First-principles data

Compound & Case & Method & Remark & Result \\
\hline
P impurity at the (101̄1) symmetric tilt boundary with [12̄10] tilt axis in hexagonal close-packed Ru & area per solute atom of 0.66 nm² & r²SCAN & not checked against measurements & solute segregation energy at the fracture surface, lowest-energy site of both surfaces, relative to a substitutional site in bulk Ru (negative means attraction to the surface) -3.35 eV \\
P segregated to the coincidence interface between Ru(0001) and Ta-terminated TaN(0001) in the WC structure & solute coverage 1 atom per 1.01 nm², 16:13 coincidence cell, 13.9° rotation, TaN strained 2.2% and 2.2% & r²SCAN & not checked against measurements; an idealized interface, with no sites tried inside the TaN; the host has moments that may be an artifact; the conductor would break within itself first & E_seg,FS (solute, bulk Ru substitutional site to TaN fracture surface, negative if bound) -3.18 eV \\
Ta at the coincidence interface of Ru(0001) with N-terminated TiN(111) & one solute atom per 1.01 nm², matched at 16:13 surface cells, rotated by 13.9°, TiN strained by 0.3% and 0.3% & r²SCAN & not checked against measurements; an idealized interface, with no sites tried inside the TiN & E_seg,FS (solute, bulk Ru substitutional site to TiN fracture surface, negative if bound) -1.45 eV \\
Cu at the Ru(0001)/N-terminated wurtzite AlN(0001̄) coincidence interface & solute coverage 1 atom per 0.76 nm², 4:3 coincidence cell, 30° rotation, AlN strained 0.5% and 0.5% & r²SCAN & not checked against measurements; an idealized interface, with no sites tried inside the AlN; includes a transfer of charge that parted faces wouldn't have & E_seg,FS (solute, bulk Ru substitutional site to AlN fracture surface, negative if bound) -1.06 eV \\
W dopant at the coincidence-matched Ru(0001)–Ti(0001) heterointerface & solute coverage 1 atom per 1.01 nm², 16:13 coincidence cell, 13.9° rotation, Ti strained 2.2% and 2.2% & r²SCAN & not checked against measurements; an idealized interface, with no sites tried inside the Ti; the conductor would break within itself first & solute segregation energy from a bulk Ru substitutional site to the Ti fracture surface (negative = favourable) 2.91 eV \\
Al at the coincidence interface of Ru(0001) with bcc Ta(110) & one solute atom per 0.76 nm², matched at 6:5 surface cells, rotated by 19.5°, Ta strained by 0.2% and -1.8% & r²SCAN & not checked against measurements; an idealized interface, with no sites tried inside the Ta; the conductor would break within itself first & free-surface segregation energy of a substitutional solute in ruthenium, segregated to the Ru fracture surface (negative if bound) -1.05 eV \\
Mo at the coincidence boundary between Ru (0001) and trigonal α-quartz SiO₂ (0001) terminated by O & solute coverage 1 atom per 0.82 nm², 13:4 coincidence cell, 13.9° rotation, SiO₂ strained -0.9% and -0.9% & r²SCAN & not checked against measurements; an idealized interface, with no sites tried inside the SiO2; the fracture surfaces are metastable; the bare oxygen-rich face may have a lower form & free-surface segregation energy of a substitutional solute in ruthenium, segregated to the Ru fracture surface (negative if bound) -0.35 eV \\